Computed values

[transition-state theory on HSE06-D3(BJ)//r2SCAN+rVV10 with a CCSD(T) cluster correction] otherwise H-terminated Si(110), reaction SiCl4(g) → SiCl3* + Cl* (dissociative adsorption) at two bonded surface atoms (bare Si and bare Si), 1.25 nm² supercell (remark: r2SCAN+rVV10 missed its lab check on barriers): log10 of the rate constant of crossing the barrier in s⁻¹ (from the adsorbed state, 800 °C) = 9.5, log10 of the rate constant of crossing the barrier in s⁻¹ (from the adsorbed state, 1000 °C) = 9.9
[transition-state theory on ωB97M-V//r2SCAN+rVV10 with a CCSD(T) cluster correction] amorphous SiO2 surface with an OH density of 4.1 nm⁻², reaction OH* + EtSH → SEt* + H2O (surface group's replacement), 1.45 nm² supercell (remark: not checked against measurements; one patch of a glass that a learned potential made): log10 of the rate constant of crossing the barrier in s⁻¹ (from the adsorbed state, 300 °C) = -6.4, log10 of the rate constant of crossing the barrier in s⁻¹ (from the adsorbed state, 400 °C) = -3.7
[transition-state theory on HSE06-D3(BJ)//r2SCAN+rVV10] otherwise pristine Si(001)-2×1 surface except for one Ge atom located just underneath the site, reaction H* + H* → H2(g) (recombinative desorption) at neighbouring atoms of two dimers in one row (Si-H and Si-H), 2.36 nm² supercell (remark: r2SCAN+rVV10 missed its lab check on barriers; a bare dimer is flat rather than buckled in some state): log10 of the rate constant of crossing the barrier in s⁻¹ (400 °C) = -2.2, log10 of the rate constant of crossing the barrier in s⁻¹ (600 °C) = 1.6, log10 of the rate constant of crossing the barrier in s⁻¹ (800 °C) = 4.0, log10 of the rate constant of crossing the barrier in s⁻¹ (1000 °C) = 5.6